Crystal, System, Theory, Remark, Result
hydroxylated α-cristobalite SiO2(101) with 4.9 single silanols per nm², "reaction O-SbCl2* + H → O-SbCl* + HCl (ligand's removal by a hydrogen atom; following O-H* + SbCl3 → O-SbCl2* + HCl; the grafted Sb is bonded to one O of the surface), 1.63 nm² surface cell", HSE06-D3(BJ)//r2SCAN+rVV10, not checked against measurements, "adsorption energy before reaction (negative if bound) -0.03 eV; reaction energy (from the separated reactants to the separated products) -0.65 eV; reaction energy (from the separated reactants to the separated products, at the best site found) -0.79 eV; reaction energy (from the separated reactants to the adsorbed products, before desorption) -1.07 eV; desorption energy of the gaseous product 0.42 eV"
clean (001) surface of germanium with 2×1 periodicity, "reaction H2Se(g) → SeH* + H* (dissociative adsorption) at neighbouring atoms of two dimers in one row (bare Ge and bare Ge), 2.56 nm² surface cell", rev-vdW-DF2//r2SCAN+rVV10, not checked against measurements, adsorption energy before reaction (negative if bound) -0.74 eV; reaction energy (from the separated reactants to the product) -1.39 eV
hydrogen-passivated Si(100)-2×1 surface with one H bonded to each dimer Si atom, "reaction Si-H* + MgCp2 → Si-C5H5* + MgH(C5H5) (ligand's swap with surface hydrogen), 1.18 nm² supercell", rev-vdW-DF2//r2SCAN+rVV10, not checked against measurements, "adsorption energy before reaction (negative if bound) -0.51 eV; reaction energy (from the separated reactants to the separated products) 0.98 eV; reaction energy (from the separated reactants to the adsorbed products, before desorption) 0.74 eV; desorption energy of the gaseous product 0.25 eV"